Computed values

TaRuO$_{4}$ (110) surface (I4$_{1}$md), 7.2 Å film by GGA-PBEsol → net magnetic moment μ 0.14 μ_B/atom
InBi$_{2}$Se$_{4}$ (R-3m), sheet, 1 layer by LDA+SOC → E$_{f}$ -0.27 eV atom⁻¹
ordered W$_{0.5}$Mo$_{0.5}$C (100) surface (Imm2), 5.8 Å film by r2SCAN meta-GGA → average nearest-neighbor distance ⟨d$_{NN}$⟩ 2.087 Å, film thickness (nucleus to nucleus) 4.172 Å, shortest nearest-neighbor distance 2.026 Å
Sr$_{2}$ScSbO$_{6}$, (010) film, about 11 Å thick, with S for the outermost O by GGA-PBEsol → IP 6.40 eV
ZrPdAs (P31m), Nb$_{Zr}$ defect, 1 in 9 by GGA-PBEsol → DOS within ~0.4 eV of E$_{F}$ 0.593 states/eV per atom
Mg2ZrPt9 (P4/mmm), neutral Mg vacancy, 24-atom cell by r2SCAN meta-GGA → DOS within ~0.4 eV of E$_{F}$ 0.751 states/eV per atom
CaLa$_{2}$Zn (001) surface (Immm), 12.3 Å film by N12 → calculated electronic band gap 0.00 eV
ordered HgSe$_{0.5}$Te$_{0.5}$ (110) surface (Pmn2$_{1}$), 4.0 Å film by GGA-PBEsol → electron affinity 3.81 eV
MgZnGaPN$_{4}$ (Pc) by PET-OMAD-S+D3(BJ) (machine-learned potential) → transverse wave speed c$_{T}$ in a polycrystalline solid 4.327 km/s, Debye temperature derived from elastic moduli 654.1 K
AuCu$_{2}$Zn (I4/mmm) by GGA-PBEsol → DOS within ~0.4 eV of E$_{F}$ 0.295 states/eV per atom
Ti$_{4}$CoCu$_{3}$ (100) surface (I4mm), 4.3 Å film by HSE06 hybrid DFT → DOS within ~0.2 eV of E$_{F}$ 0.484 states/eV per atom
CuAsO2, neutral O vacancy in a sheet, 32-atom cell, from the pure elements by DFT-LDA (remark: doubtful: it includes the strain energy of another functional's geometry) → energy of formation 3.76 eV
Cr$_{4}$VTe$_{8}$ (P-3m1) by TM → DOS within ~0.4 eV of E$_{F}$ 0.488 states/eV per atom, spin polarization near E$_{F}$ 63.83 %, largest single-site spin moment (m$_{max}$) 2.976 Bohr magnetons
CuRe$_{2}$Co$_{3}$Si$_{3}$ (Amm2) by LAK → DOS within ~0.4 eV of E$_{F}$ 0.844 states/eV per atom
Sc3HfCu2 (P4/mmm), (110) surface, 4.5 Å film by vdW-DF → vacuum work function 2.71 eV
LaYSbO$_{4}$I (I4/mmm) by SevenNet-l3i5 (machine-learned potential) → mean atomic volume 18.9 Å³ per atom
Sn5Ge4Si3 (Pm), neutral Ge vacancy (next to 2 Si and 2 Sn), 24-atom cell, from the pure elements by DFT-LDA (remark: doubtful: it includes the strain energy of another functional's geometry) → energy of formation 1.48 eV
Ti$_{3}$AlO (Cmcm) by GGA-PBEsol → E$_{f}$ -1.34 eV atom⁻¹
VSn$_{3}$SSe$_{7}$ (Pm), sheet, 2 layers by HSE06+D3(BJ) (remark: doubtful: this k-mesh is coarse for a metal) → electron affinity 5.90 eV
Be8Se7O (P3m1) by GGA-PBEsol → absorption index k at 193 nm 2.654, polarization-averaged long-wavelength refractive index 2.490
Cu6Pd2Sn3 (C2/m) by r2SCAN meta-GGA → E$_{f}$ -0.08 eV atom⁻¹
benitoite-type BaSi$_{4}$O$_{9}$, B$_{Si}$ defect (6-fold site), 1 in 8 by r2SCAN meta-GGA (remark: doubtful) → ΔE$_{sub}$ 5.44 eV
Ba2N2F (C2/c) by r2SCAN meta-GGA → cell length a 13.91 Å, b lattice parameter 4.180 Å, c-axis length 7.036 Å, crystallographic density D$_{x}$ 5.391 g/cm^3, average nearest-neighbor distance ⟨d$_{NN}$⟩ 2.085 Å, cell angle beta (conventional cell) 104.3 deg
La$_{2}$HfZrO$_{7}$ (Imma), neutral v$_{Hf}$ defect, 44-atom cell, from the pure elements by GGA-PBEsol → energy of formation 17.24 eV
Pt$_{2}$Ga$_{2}$Al (P-3m1), Si$_{Ga}$ defect, 1 in 18 by HSE06 hybrid DFT → ΔE$_{sub}$ 0.50 eV
Al$_{2}$SnBr$_{6}$ (R3) by PET-OMAD-S+D3(BJ) (machine-learned potential) → C$_{44}$ 1.62 GPa, max. Γ phonon freq. (computed cell) 476.1 cm⁻¹, Poisson's ratio from the Hill-averaged bulk and shear moduli 0.360
ordered In$_{0.5}$Ga$_{0.5}$S (P6$_{3}$mc), sheet, 1 layer by r2SCAN+D4 → calculated electronic band gap 2.43 eV
ferroelectric LiNbO$_{3}$, Cr$_{Nb}$ defect, 1 in 8 by GAM → ΔE$_{sub}$ 4.29 eV
Ba2LuInSe5 (P21), neutral In vacancy, 36-atom cell, from the pure elements by r2SCAN+D3(BJ) → energy of formation 3.79 eV
Ca4PoTe3 (Pm-3m) by GGA-PBEsol → longitudinal wave velocity of the polycrystalline aggregate 3.830 km/s, transverse wave speed c$_{T}$ in a polycrystalline solid 2.232 km/s, Debye temperature derived from elastic moduli 232.6 K
TiNi2Si2 (I4/mmm), Al substituting for Si, 25% Al by r2SCAN meta-GGA → DOS within ~0.4 eV of E$_{F}$ 0.704 states/eV per atom
TaRh3, (111) film, about 11 Å thick by r2SCAN meta-GGA → vacuum work function 4.99 eV